{"compound": "GaB₄As₂P₂Sb", "space_group": "P1, triclinic", "method": "r2SCAN+rVV10+SOC", "formation energy [eV/atom]": -0.13}